First-principles data

According to DFT-r2SCAN, La6IrGa2 in Amm2 has an ε_1 at 633 nm of -5.9 and an imaginary relative permittivity (2nk) at 633 nm of 22.
According to r2SCAN+rVV10, BiLa₃O in #221 has an unscreened intraband plasma energy of 5.17 eV, a ħω of the lowest plasmon of 11.05 eV, a localized surface plasmon resonance quality factor −ε_1/ε_2 at 633 nm of 0.26, an opaque-surface solar absorptance α_sol of 42 %, a daylight transmittance of a 10 nm film of 49 % and an average interband dielectric loss factor ε″ over the 800–2500 nm band of 23.